First-principles data

* hydroxylated (1̄11) surface of monoclinic HfO₂ with 2.3 terminal and 2.3 bridging OH groups per nm², Cl atom (bonded to Cl, and to Hf of the surface) of intact adsorbed Cl2, adsorbed at an areal density of 0.76/nm²: HSE06 ΔSCF on r2SCAN+rVV10 geometries (remark: its lab check passed, but had no case like this; less sure, as electrons probably drifted into a level that the hole pulls down) Cl 2p3/2 core ionization energy (relative to the vacuum level of the surface with no adsorbate, calibrated using one experimental peak) 205.82 eV
* InP(110) (clean surface), Cl atom (bonded to In of the surface) of reacted HCl (split into Cl (on In) and H (on P)), adsorbed at an areal density of 0.68/nm²: r2SCAN ΔSCF on r2SCAN+rVV10 geometries (remark: its lab check passed, but had no case like this; other products may be lower) Cl 2p3/2 core ionization energy (relative to the vacuum level of the surface with no adsorbate, calibrated using one experimental peak) 202.39 eV
* bare Si(100), with buckled dimers (p(2×2)), Cl atom (bonded to Ta; Cl-Ta 2.25 Å; one of 2 alike) of intact adsorbed TaCl5, coverage 0.85 per nm²: PBEsol ΔSCF on r2SCAN+rVV10 geometries (remark: its lab check passed, but had no case like this; partly dissociated, with a bond stretched by over 18%; at best metastable, as a reacted form is lower; less sure, as electrons probably drifted into a level that the hole pulls down) Cl 2p3/2 core ionization energy (relative to the vacuum level of the surface with no adsorbate, calibrated using one experimental peak) 204.56 eV
* Al₂O₃ (amorphous, 7.2 surface OH per nm²), Cl atom (no bond to the surface; accepting 3 H bonds from O) of reacted SiMeCl3 (split into CH3Cl2Si (on O) and Cl (with no bond to the surface)), adsorbed at an areal density of 0.90/nm²: PBEsol ΔSCF on r2SCAN+rVV10 geometries (remark: its lab check passed, but had no case like this; one small patch, and a learned potential made the glass; the surface is metastable, as it has a lower form; other products may be lower) Cl 2p3/2 core ionization energy (relative to the vacuum level of the surface with no adsorbate, calibrated using one experimental peak) 203.17 eV
* bare Mo(110) surface, Cl atom (bonded to 3 Mo of the surface; one of 2 alike) of the adsorbed product of the step MoCl4* → MoCl3* + Cl* (earlier: MoCl5 dissociates at its bond to Cl), adsorbed at an areal density of 0.89/nm²: r2SCAN ΔSCF on r2SCAN+rVV10 geometries (remark: its lab check passed, but had no case like this; the product may have lower forms) EB(Cl 2p3/2) (EF = 0, calibrated to one experimental line) 199.30 eV
* bare CoSi2(111), ending in a Si-Co-Si trilayer, Cl atom (in Cl2W; bonded to W) of reacted WCl5 (split into Cl2W (on Co and Si), 2 × Cl (on Si) and Cl (on Co and Si)), coverage 0.91 per nm²: PBEsol ΔSCF on r2SCAN+rVV10 geometries (remark: its lab check passed, but had no case like this; other products may be lower) EB(Cl 2p3/2) (EF = 0, calibrated to one experimental line) 198.09 eV
* RuAl(110) (clean surface), Cl atom (bonded to Mo, and to Ru of the surface; one of 4 alike) of intact adsorbed MoCl5, adsorbed at an areal density of 1.00/nm²: RPBE ΔSCF on r2SCAN+rVV10 geometries (remark: its lab check passed, but had no case like this; at best metastable, as a reacted form is lower) EB(Cl 2p3/2) (EF = 0, calibrated to one experimental line) 198.37 eV
* (0001) face of GaN with three quarters of its outermost gallium atoms bound to OH and the remainder to H₂O, Cl atom (in ClMoO2; bonded to Mo; accepting an H bond from O) of the adsorbed product of the step O-H* + MoO2Cl2 → O-MoO2Cl* + HCl, adsorbed at an areal density of 0.95/nm²: HSE06 ΔSCF on r2SCAN+rVV10 geometries (remark: its lab check passed, but had no case like this; the slab has an unscreened polarization field; the surface is metastable, as it has a lower form; the slab's own field lowers the top's lines by roughly 0.2 eV against the substrate's; the product may have lower forms) Cl 2p3/2 core ionization energy (relative to the vacuum level of the surface with no adsorbate, calibrated using one experimental peak) 203.08 eV
* amorphous SiO2 with 4.1 OH per nm², Cl atom (in Cl3Si; bonded to Si; one of 3 alike) of the adsorbed product of the step O-H* + Si(nPr)Cl3 → O-SiCl3* + C3H8, coverage 0.69 per nm²: HSE06 ΔSCF on r2SCAN+rVV10 geometries (remark: its lab check passed, but had no case like this; one small patch, and a learned potential made the glass; the surface is metastable, as it has a lower form; the product may have lower forms) Cl 2p3/2 core ionization energy (relative to the vacuum level of the surface with no adsorbate, calibrated using one experimental peak) 206.25 eV
* bare Ru(0001) surface, Cl atom (in CH3Cl2Si; bonded to Si, and to Ru of the surface; one of 2 alike) of reacted SiMeCl3 (split into CH3Cl2Si (on Ru) and Cl (on Ru)), adsorbed at an areal density of 0.99/nm²: RPBE ΔSCF on r2SCAN+rVV10 geometries (remark: its lab check passed, but had no case like this; other products may be lower) EB(Cl 2p3/2) (EF = 0, calibrated to one experimental line) 199.13 eV
* orthorhombic Hf₀.₅Zr₀.₅O₂ capacitor with TiN(111) electrodes and an excess of 5.6 oxygen atoms per nm², added Cl atom (bonded to 3 Ti at 2.43 to 2.56 Å and 3 Zr at 2.52 to 3.10 Å; 1.6 Å into the orthorhombic Hf0.5Zr0.5O2 from the electrode's outer plane that the polarization points away from) at Cl on O's site (1.6 Å into the orthorhombic Hf0.5Zr0.5O2 from the electrode's outer plane that the polarization points away from) in a stack: LAK ΔSCF on r2SCAN geometries (remark: atoms' shifts narrowly missed their lab check; one small model of the interface; the oxide has a head-to-head domain wall; the oxide's binding energies are probably too high) EB(Cl 2p3/2) relative to EF, calibrated to one measured peak 201.42 eV
* InGaZnO₄ (amorphous, 6.9 surface OH per nm²), Cl atom (bonded to Si; Cl-Si 2.14 Å; one of 2 alike) of intact adsorbed SiHCl3, adsorbed at an areal density of 0.86/nm²: r2SCAN ΔSCF on r2SCAN+rVV10 geometries (remark: its lab check passed, but had no case like this; one small patch, and a learned potential made the glass; the surface is metastable, as it has a lower form; at best metastable, as a reacted form is lower; a bond of the surface opens) Cl 2p3/2 core ionization energy (relative to the vacuum level of the surface with no adsorbate, calibrated using one experimental peak) 203.97 eV
* clean NiSi(010) (Pnma setting, b the shortest axis), Cl atom (bonded to Si, and to Ni of the surface) of intact adsorbed Si2Cl6, adsorbed at an areal density of 0.89/nm²: PBEsol ΔSCF on r2SCAN+rVV10 geometries (remark: its lab check passed, but had no case like this; the thin slab distorts; the surface is metastable, as it has a lower form; at best metastable, as a reacted form is lower) EB(Cl 2p3/2) (EF = 0, calibrated to one experimental line) 200.35 eV
* bare Ir(111), Cl atom (bonded to Al) of intact adsorbed AlMeCl2, coverage 0.98 per nm²: RPBE ΔSCF on r2SCAN+rVV10 geometries (remark: its lab check passed, but had no case like this) EB(Cl 2p3/2) (EF = 0, calibrated to one experimental line) 198.35 eV
* clean (101)-oriented anatase-type TiO₂ surface, Cl atom (bonded to Ti of the surface) of the adsorbed product of the step MoO2Cl2 → MoO2Cl* + Cl*, adsorbed at an areal density of 0.86/nm²: PBEsol ΔSCF on r2SCAN+rVV10 geometries (remark: its lab check passed, but had no case like this; the product may have lower forms) Cl 2p3/2 core ionization energy (relative to the vacuum level of the surface with no adsorbate, calibrated using one experimental peak) 203.19 eV
* bare Cu(111) surface, Cl atom (bonded to Al, and to Cu of the surface; one of 2 alike) of intact adsorbed AlCl3, adsorbed at an areal density of 1.14/nm²: RPBE ΔSCF on r2SCAN+rVV10 geometries (remark: its lab check passed, but had no case like this) EB(Cl 2p3/2) (EF = 0, calibrated to one experimental line) 198.57 eV